Simulation summary

compound & case & method & remark & result \\
\hline
Si(100)-(2×1):H surface (one H per dimer atom) after substitution of Cl for H at 1.7 sites/nm² & recoil ejection of SiCl from the surface, T = 0 K, supercell area 1.18 nm², outward normal recoil of the whole SiCl species, with its Si atom 1.95 Å deeper than the topmost atom and 3 Si–Si bonds to the surface & HSE06 on r2SCAN geometries & the same calculation in r2SCAN missed its lab check on differences between elements' cohesive energies & rigid separation energy of neutral SiCl from the surface (no atoms relaxed) 6.37 eV \\
OH-terminated a-SiO2, reconstructed, then dosed with HF at 5.5 nm⁻² & recoil ejection of SiF3 from the surface, outward momentum normal to the surface imparted to the entire SiF3 moiety, attached via 2 Si–O bonds with its Si lying 1.77 Å beneath the topmost atom, 1.45 nm² simulation cell, 0 K & HSE06 on r2SCAN geometries & not checked against measurements; a learned potential made the glass & rigid separation energy of neutral SiF3 from the surface (no atoms relaxed) 9.99 eV \\
fluorinated anatase TiO2(001), with 4.7 terminal F per nm² & recoil ejection of O from the surface, kick along the outward normal to the O atom, which has 3 O-Ti bonds to the surface and lies 1.90 Å below the highest atom, 1.28 nm² cell at 0 K & r2SCAN+rVV10 on r2SCAN geometries & not checked against measurements & single-point removal energy of neutral O with no geometry optimization 8.72 eV \\
AlN(10-10) with every top-layer Al capped by one NH2 group and every top-layer N capped by one H & recoil ejection of H from the surface, topmost H, bonded to 1 surface N atom, initial velocity along the outward normal, 0.93 nm² supercell, T = 0 K & r2SCAN+rVV10 on r2SCAN geometries & not checked against measurements & single-point removal energy of neutral H with no geometry optimization 5.01 eV \\
amorphous HfO2 with 6.7 OH per nm², then modified (added HCl: 0.8 per nm²) & recoil ejection of H2O from the surface, 1.19 nm² cell, 0 K, initial velocity along the outward normal given to the whole H2O unit, which is anchored by 1 O-Hf bond and whose O sits 0.73 Å below the top atom & RPBE on r2SCAN geometries & not checked against measurements; a learned potential made the glass & rigid separation energy of neutral H2O from the surface (no atoms relaxed) 1.49 eV \\
rearranged form of amorphous InGaZnO4 with OH, then modified (OH replaced by Br: 6.9 per nm²) & recoil ejection of ZnBr from the surface, kick along the outward normal to the group ZnBr as a whole with ligands that it shared with its neighbours, which has 2 Zn-O, 1 Zn-Br, 1 Br-In and 1 Br-Zn bonds to the surface and whose Zn lies 1.66 Å below the highest atom, 1.16 nm² cell at 0 K & HSE06 on r2SCAN geometries & not checked against measurements; a learned potential made the glass & rigid separation energy of neutral ZnBr from the surface (no atoms relaxed) 6.25 eV \\
bare tetragonal SrTiO3(001), SrO-ended & recoil ejection of O from the surface, kick along the outward normal to the O atom, which has 1 O-Ti and 4 O-Sr bonds to the surface and is outermost, 1.21 nm² cell at 0 K & HSE06 on r2SCAN geometries & not checked against measurements & single-point removal energy of neutral O with no geometry optimization 8.30 eV \\
initially bare Cu(111), then modified (added I: 4.6 per nm²) & recoil ejection of I from the surface, kick along the outward normal to the I atom, which has 3 I-Cu bonds to the surface and is outermost, 0.66 nm² cell at 0 K & r2SCAN meta-GGA & this method missed its lab check on differences between elements' cohesive energies & single-point removal energy of neutral I with no geometry optimization 2.85 eV \\
initially clean Al(111) surface with Cl at a coverage of 3.6 × 10¹⁴ cm⁻² & recoil ejection of Cl from the surface, topmost Cl, bonded to 1 surface Al atom, initial velocity along the outward normal, 0.83 nm² supercell, T = 0 K & r2SCAN+rVV10 on r2SCAN geometries & the same calculation in r2SCAN missed its lab check on differences between elements' cohesive energies & single-point removal energy of neutral Cl with no geometry optimization 4.65 eV \\
reconstructed a-Si3N4 surface with NH2 and NH groups, further modified with 3.4 HCl per nm² & recoil ejection of SiCl(NH2) from the surface, outward momentum normal to the surface imparted to the entire SiCl(NH2) moiety, attached via 2 Si–N bonds with its Si lying 1.89 Å beneath the topmost atom, 1.16 nm² simulation cell, 0 K & r2SCAN meta-GGA & not checked against measurements; a learned potential made the glass & rigid separation energy of neutral SiCl(NH2) from the surface (no atoms relaxed) 8.12 eV \\
clean MgO(100) & recoil ejection of Mg from the surface, θ = 25° from the outward normal, φ random over open azimuths, Mg with 5 Mg-O surface bonds sitting 0.04 Å beneath the highest atom, 1.41 nm² cell, T = 0 K & RPBE on r2SCAN geometries & not checked against measurements & single-point removal energy of neutral Mg with no geometry optimization 9.47 eV \\
initially clean W(110) surface with H at a coverage of 1.2 × 10¹⁴ cm⁻² & recoil ejection of WH from the surface, kick along the outward normal to the group WH as a whole with ligands that it shared with its neighbours, which has 10 W-W and 2 H-W bonds to the surface and whose W lies 1.10 Å below the highest atom, 0.85 nm² cell at 0 K & PBEsol on r2SCAN geometries & the same calculation in r2SCAN missed its lab check on differences between elements' cohesive energies & rigid separation energy of neutral WH from the surface (no atoms relaxed) 12.06 eV \\
bare wurtzite ZnO(10-10) after O → 2 F substitution at 6.0 nm⁻² & recoil ejection of ZnF from the surface, kick along the outward surface normal applied to ZnF as a unit, bridging ligands included, 1 Zn-O, 2 Zn-F and 1 F-Zn surface bonds, Zn 0.75 Å beneath the topmost atom, 1.34 nm² supercell, T = 0 K & r2SCAN meta-GGA & not checked against measurements & rigid separation energy of neutral ZnF from the surface (no atoms relaxed) 8.42 eV \\
initially clean asymmetric-dimer Ge(100)-p(2×2) with F added to a coverage of 3.1 × 10¹⁴ atoms/cm² & recoil ejection of GeF from the surface, T = 0 K, supercell area 1.28 nm², outward normal recoil of the whole GeF species, with its Ge atom 1.67 Å deeper than the topmost atom and 3 Ge–Ge bonds to the surface & r2SCAN meta-GGA & this method missed its lab check on differences between elements' cohesive energies & rigid separation energy of neutral GeF from the surface (no atoms relaxed) 4.55 eV \\
Si0.5Ge0.5(100)-(2×1) fully H-terminated on the dimers, with 4.9 F per nm² on former H sites & recoil ejection of Ge from the surface, kick along the outward normal to the Ge atom, which has 2 Ge-Si and 1 Ge-Ge bonds to the surface and lies 2.62 Å below the highest atom, 1.22 nm² cell at 0 K & PBEsol on r2SCAN geometries & not checked against measurements & single-point removal energy of neutral Ge with no geometry optimization 5.81 eV \\
α-Al2O3 (0001) surface after substituting 2 Cl for O at 2.9 per square nanometre, starting from the bare surface & recoil ejection of Cl from the surface, Cl bonded to 2 Al atoms of the slab and 0.24 Å lower than the highest atom, initial velocity along the outward normal, 1.37 nm² supercell, T = 0 K & HSE06 on r2SCAN geometries & not checked against measurements & single-point removal energy of neutral Cl with no geometry optimization 5.61 eV \\